Calculated properties

Crystal, Symmetry, Method, Largest spin moment on one atom [μB]
La4NiMn2O10, I4/mmm, PBE+U, 3.980
NaNdO2, "I4_1/amd, No. 141", HSE06, 2.897
CaMgCoF6, "P-31c, No. 163", PBE+U, 2.790
KCrSSe, "R3m, No. 160", mBJ, 2.851
Li4Mn4PAs3, P4mm, PBEsol, 2.854
Fe4Sn2O9F2, "C2/m, No. 12", PBE+U, 4.250
Rb3CrBr6, "I4/mmm, No. 139", PBE, 2.731
Ni2Se3O8, "C2/c, No. 15", r2SCAN, 1.690